Simulation summary

| compound | symmetry | case | functional | remark | result |
|---|---|---|---|---|---|
| Ag_Ti in TiSi2(111) (C54 phase, Si-terminated, site depth 4.7 Å) | - | indexed with a < b < c | RPBE on rescaled rev-vdW-DF2 geometries | the same calculation in rev-vdW-DF2 missed its lab check on pure metals; the clean surface is partly reconstructed | E_f(Ag_Ti) with respect to solid Ag and Ti 3.41 eV |
| the gas-phase reaction [NbBr5]2 → 2 NbBr5 | - | - | a collision-limit estimate on PBE0-D3(BJ) | not checked against measurements; at the collision or kT/h limit | log10(k∞,max/s⁻¹) at 200 °C 13.0 |
| H3PO4-assisted hydrolysis of the Si–N bond in the silicon nitride cluster model Si(NH2)F2-NH2 in aqueous solution | - | 3 additional explicit water molecules, 1 M etchant, associative mechanism | ωB97M-V/C-PCM//B3LYP-D4 | this method missed its lab check | G_rel of the 3rd intermediate (adduct, T = 25 °C, zero at isolated reactants) -72.5 kJ mol⁻¹; ΔG of adduct intermediate IM4 with respect to the separate reactants at 25 °C -90.4 kJ mol⁻¹; relative free energy ΔG of the Si–O bond-breaking transition state TS5 at 25 °C (separated reactants taken as zero) -27.5 kJ mol⁻¹; free energy of intermediate 5 (adduct) at 25 °C with respect to the separated reactants -40.1 kJ mol⁻¹; Gibbs energy of the sixth transition state relative to the separated reactants (Si-O forms and H transfer, 25 °C) -25.0 kJ/mol; Gibbs free energy of intermediate 6 (adduct) relative to the separated reactants at 25 °C -78.5 kJ mol⁻¹ |
| hydrogen-covered AlN(0001) | - | reaction GaH(g) + H* → GaH2* (insertion in a surface bond) at a surface Al atom, fractional H surface coverage 0.75, slab supercell with 1.00 nm² surface area per side | r2SCAN+rVV10 | not checked against measurements | adsorption energy of the reactant before it reacts (negative values mean binding) -2.95 eV; overall reaction energy, from the separated reactants to the product -2.95 eV |
| free-standing defect-free graphene with one Mn adatom, at 6% biaxial tensile strain | - | - | r2SCAN+rVV10 | this method missed its lab check | binding energy at the global-minimum site with respect to the free atom, positive if bound 0.89 eV; relative energy of the permeation transition state (reference: isolated atom) 2.14 eV; energy relative to bulk Mn at its deepest site 2.56 eV; transition-state energy for passing through the sheet, relative to bulk Mn 5.59 eV |
| additional aluminum atom in the amorphous Al2O3 matrix | - | average of the lowest-energy sites of the cells | r2SCAN+rVV10 on r2SCAN geometries | not checked against measurements; a learned potential made the glass; a charge between them is left out, as it didn't stay on the guest | (3+/+) transition level above the valence band 3.11 eV |
| 180° ferroelectric domain wall lying in the (21-30) plane of wurtzite CuI | - | IDB* model, kink interval 2½ cells, step mechanism: kink motion, biaxial strain (in the plane perpendicular to the polarization axis): +3% | HSE06 on r2SCAN+rVV10 geometries | not checked against measurements | areal energy density of the domain wall 79.1 mJ/m²; domain-wall motion barrier per unit wall area 14.9 mJ/m² |
| rutile TiO2 with 2 La for Ti and 1 O vacancy in 8 formula units | - | lowest arrangement found, (001) film at 0% biaxial strain, space group P1 | r2SCAN+rVV10 | not checked against measurements; the rutile cell is partly reconstructed | total-energy difference (strained minus stress-free cell) 0.0 meV per formula unit; mean in-plane stress σ∥ (tension positive) 0.0 GPa |
| CH2CO adsorbed on Mo(321) | - | - | detailed balance with unit sticking on optB88-vdW//rev-vdW-DF2 | the same calculation in rev-vdW-DF2 missed its lab check on binding energies | log10 of the desorption rate constant in s⁻¹ at 200 °C -12.3; log10 of the desorption rate constant in s⁻¹ at 300 °C -7.0; log10 of the desorption rate constant in s⁻¹ at 400 °C -3.3 |
| Ir(CH2CHCH2)(CO)2* dissociation into Ir(CO)2* and CH2CHCH2* on Ir(211) | - | - | RPBE//rev-vdW-DF2 | this method puts whole depositions too far uphill | reaction energy relative to isolated adsorbed species, without coadsorbate interactions -0.91 eV |
| gas-phase dissociation WO(OMe)⁻ → W(OMe)⁻ + O | - | - | ωB97M-V//ωB97X-D3(BJ) | not checked against measurements; a ground state's spin is unsure | dissociation energy D_0 8.24 eV |
| scandium trialuminide | Pm-3m | nitrogen interstitial migration, rate-limiting transition state for 3D diffusion, N with 2 Al and 2 Sc neighbors | r2SCAN meta-GGA | - | Bader charge on N -2.28 e; N Bader volume 14.7 Å³ |
| β-Ga2O3 (-101)-TB | - | - | r2SCAN meta-GGA | not checked against measurements | excess energy of the grain boundary per unit area 1.146 J/m²; V_exc/A 0.08 Å |
| isolated neutral Pd–In atom pair | - | lowest-lying state found, measured from the free-atom dissociation limit | scalar-relativistic LDA | not checked against measurements | interaction energy ΔE_int at 1.4 Å 41.75 eV; interaction energy ΔE_int at 1.5 Å 25.39 eV; interaction energy ΔE_int at 1.6 Å 14.77 eV; interaction energy ΔE_int at 1.8 Å 3.457 eV; interaction energy ΔE_int at 2 Å -1.119 eV; interaction energy ΔE_int at 2.2 Å -2.770 eV |
| amorphous ternary oxide containing indium and gallium in a mole ratio of 1 to 1 | - | Ga atom (bonded to 5 O at 1.87 to 1.99 Å), pristine structure from quench run 3 | HSE06 on r2SCAN geometries | such values missed their lab check; a learned potential made the glass | ⁷¹Ga quadrupolar coupling constant C_Q 11.4 MHz |
| single layer of NbOI2-type NbOCl2 | - | εxx = εyy = +2%, geometry optimized from a polar structure | GGA-PBEsol | not checked against measurements | 2D stress along the metal-oxygen chain axis (positive if tensile) 1.97 N/m; 2D stress along the halogen-bridged axis (positive if tensile) 1.42 N/m |
| amorphous Si3N4 bearing 4.3 NH2 groups and 4.3 NH groups per square nanometer | - | C atom (in CO2; bonded to 2 O, and to N of the surface) of reacted CO2 (turned into CH2NO2 (with NH2 from the slab, on Si)), adsorbed at an areal density of 0.86/nm² | r2SCAN ΔSCF on r2SCAN+rVV10 geometries | its lab check passed, but had no case like this; one small patch, and a learned potential made the glass; the surface is metastable, as it has a lower form; other products may be lower; less sure, as electrons probably drifted into a level that the hole pulls down | binding energy Eb of the carbon 1s level with respect to the vacuum level of the surface without adsorbates (calibrated to one measured line) 294.18 eV |
| amorphous InGaZnO4 (cooled at 270 K/ps) | - | O atom (bonded to 1 Ga and 2 Zn; 3.35 Å from the defect) at an O vacancy (charge +2; the missing O was bonded to 2 In and 1 Ga; nearest metals Ga at 2.1 Å, In at 2.4 Å, In at 2.8 Å, Ga at 3.5 Å and In at 3.8 Å) | LAK on r2SCAN geometries | such values missed their lab check; a learned potential made the glass; includes a lasting rearrangement of the glass; the sign means little, as η is near 1 | NQCC C_Q for ¹⁷O -4.87 MHz |
| polar orthorhombic ZrO2 (space group Pca2_1) with 3.12% of the cations replaced by Ga and 3.12% by Ta | - | fully relaxed, single Zr30GaTaO64 SQS | r2SCAN meta-GGA | - | tr(ε^S)/3 (static, relative) 26.5; clamped static relative permittivity along a (long axis) 21.8; κ along b (static, fixed strain) 28.9; εc at fixed strain (static, polar axis) 29.0 |
| reaction Rh(cyclo[CCH2CH2CHCHCH2CH2CH])(Cp)* → Rh(Cp)* + cyclo[CCH2CH2CHCHCH2CH2CH]* on Rh(211) | - | - | harmonic transition-state theory on rev-vdW-DF2 | this method missed its lab check on barriers; the barrier may be far too high, as the path may not begin at the reactant's lowest pose; only an estimate, as no saddle converged | log10(kf/s⁻¹) at 200 °C -0.6; log10(kf/s⁻¹) at 300 °C 1.7; log10(kf/s⁻¹) at 400 °C 3.3; log10 kb (s⁻¹ per site, unit coverages) at 300 °C -0.3 |
| bare Ru(0001) | - | reaction BuNH2 → C4H10N* + H* (by N-H scission; BuNH2 = butylamine), 1.01 nm² cell | rev-vdW-DF2//r2SCAN+rVV10 | not checked against measurements | reaction energy before product desorption, relative to the separated reactants -1.74 eV |
| 3C-carborundum | F-43m | substitutional zinc impurity at the carbon site (Zn_C), charge state +1, 3 unpaired electrons, free-carrier scattering neglected | PBEsol (partly with r2SCAN force constants) + T-matrix and Boltzmann transport | the same calculation in r2SCAN missed its lab check on dopants that give free carriers; the defect's scattering is probably a little low; leaves out scattering by the defect's spin or reorientation; may not be converged in the phonon mesh; from a small supercell, whose images affect the defect strongly | lattice contribution to the thermal conductivity at 300 K with 1 × 10¹⁷ defects per cm³ 479 W/m·K; lattice component of the thermal conductivity at 300 K with 1 × 10¹⁸ defects per cm³ 456 W/m·K; phonon thermal conductivity at 300 K and a defect density of 1 × 10¹⁹ cm⁻³ 365 W/m·K; lattice thermal conductivity at 300 K for a defect concentration of 1 × 10²⁰ cm⁻³ 191 W/m·K |
| o-hafnium(IV) oxide | Pca2_1 | vacancy on the oxygen sublattice (V_O), charge +1, spin 1/2, on the O site with 3 Hf at a mean 2.10 Å, about C1 symmetry, nucleus: O with 3 Hf at 2.05 to 2.14 Å, 3.24 Å from the atom with the most spin, mean of 2 alike | r2SCAN on HSE06 geometries | the electron may be partly the host's own; in a test radical the isotropic part was over 25% off the all-electron value | isotropic part of the ¹⁷O hyperfine tensor -14.4 MHz; ¹⁷O axial hyperfine parameter b with A∥ = a + 2b -4.02 MHz |
| the gas-phase reaction Ti(C5Me5)Et3 → Ti(C5Me5)Et2 + Et | - | - | ωB97M-V//PBE0-D3(BJ) | - | ΔH_diss(298 K) of the bond 203.2 kJ mol⁻¹; Gibbs free energy change of the reaction at 298 K and 1 bar 148 kJ mol⁻¹; Gibbs free energy change of the reaction at 500 K and 1 bar 111 kJ mol⁻¹; Gibbs free energy change of the reaction at 700 K and 1 bar 73 kJ mol⁻¹ |
| SrMgIn3 | I-4m2 | r2SCAN structure | LAK | - | areal ballistic conductance for transport normal to the (001) plane 0.204 ×10¹⁵ S/m²; areal ballistic conductance for transport normal to the (100) plane 0.326 ×10¹⁵ S/m²; areal ballistic conductance for transport normal to the (110) plane 0.353 ×10¹⁵ S/m²; areal ballistic conductance for transport normal to the (101) plane 0.314 ×10¹⁵ S/m²; areal ballistic conductance for transport normal to the (111) plane 0.343 ×10¹⁵ S/m² |
| diamond cubic elemental silicon | - | defect pair of zinc at a substitutional site and zinc at a substitutional site (Zn_Si–Zn_Si), charge +1, spin 1/2, about C2h symmetry, nucleus: Si with 4 Si at 2.33 to 2.36 Å, 3.81 Å from the atom with the most spin, mean of 4 alike | DD-PBE0 on HSE06 geometries | probably depends on the cell's size; sensitive to the k-mesh; the isotropic part lacks core polarization | ²⁹Si isotropic hyperfine coupling constant 0.70 MHz; ²⁹Si dipolar hyperfine coupling T (A∥ = a_iso + 2T) -1.83 MHz |
| Langmuir–Hinshelwood step Al(CH3CH(CH2)CH3)2* + Ta(CH3)3Cl2* → Al(CH3CH(CH2)CH3)2Cl* + Ta(CH3)3Cl* on the Al-terminated Al3Ta(110) slab | - | - | harmonic transition-state theory on optB88-vdW//rev-vdW-DF2 | the same calculation in rev-vdW-DF2 missed its lab check on barriers; an adsorbed state has a lower form, perhaps behind a barrier; a lower minimum lies just before the saddle; further bonds break past the saddle | log₁₀(k1/s⁻¹), forward step, per site with θ = 1 for each adsorbed reactant, T = 200 °C 13.0; log₁₀(k1/s⁻¹), forward step, per site with θ = 1 for each adsorbed reactant, T = 300 °C 13.1; log₁₀(k1/s⁻¹), forward step, per site with θ = 1 for each adsorbed reactant, T = 400 °C 13.1 |
| TaN | P-6m2 | WC-type structure, in shear on (10-10) along [-12-10], other stresses relaxed | r2SCAN meta-GGA | - | ρv² of the slowest elastic wave under 24.5% shear strain 43.8 GPa |
| H-containing amorphous SiBCN (8 at.% H, simulated as Si28B24N54C8H10) | - | reaction Si-N + HF → Si-F + H-N of one molecule with one Si-N bond, reaction at one typical 1.74 Å bond, where the attacked Si has 4 N ligands and the departing N binds 1 B and 2 Si at 116° and 121° to that bond | r2SCAN+rVV10 | this method missed its lab check on reaction energies; the glass is a bond-switching model; other bonds change too; this glass's gap and easiest reactions may be those of defects; the attacked bond doesn't fully break | ΔGr (T = 25 °C, pi = 1 bar for every gas) 0.45 eV; ΔGr (T = 400 °C, pi = 1 bar for every gas) 1.06 eV; ΔGr (T = 900 °C, pi = 1 bar for every gas) 1.85 eV |
| α-quartz SiO2 | P3221 | C on Si's site next to F on O's site, charge +1, atom: O with 1 C at 1.28 Å and 1 Si at 1.71 Å, 1.3 Å from the defect | r2SCAN ΔSCF | such values missed their lab check | O 1s core-electron binding energy shift (ΔCEBE) relative to the pristine lattice 2.89 eV; O 1s initial-state CLS vs. defect-free bulk 3.00 eV; core-hole screening component of the oxygen 1s XPS chemical shift vs. the defect-free crystal -0.11 eV |
| an adatom of Y on free-standing monolayer InSe | - | - | r2SCAN+rVV10 with spin–orbit coupling | such values missed their lab check | (2+/+) double donor level above the valence band -0.09 eV; (2+/+) double donor level below the conduction band 2.14 eV; charge-state transition energy E(+2/+1) on the absolute vacuum scale -6.33 eV |
| monoclinic zirconium(IV) oxide | - | substitutional hydrogen impurity at the oxygen site (H_O), 3-fold O site, q = +1, 1e20 cm⁻³ defects, no phonon-carrier scattering, isotropic average | PBEsol (partly with r2SCAN force constants) + T-matrix and Boltzmann transport | the same calculation in r2SCAN missed its lab check on dopants that give free carriers; the defect's scattering is probably a little low; the host's anharmonic force constants fit less well than usual | lattice thermal conductivity at 300 K with defect scattering from force-constant changes only 10.1 W/m·K |